formula  symmetry  system  method  result
CuGaSi2As4  I-42m  neutral Cu vacancy, Cu-rich  r2SCAN  E_form 0.55 eV
NbTeSeI2  C2/m, no. 12  -  r²SCAN+D4  G 11 GPa; Young's modulus of elasticity 28 GPa
Bi2P3N7  P-42_1m, no. 113  -  HSE06  calculated bandgap energy 3.02 eV
Li3Mo6Te8  P1, no. 1  spin-restricted  r²SCAN+rVV10  enthalpy of formation -0.50 eV/atom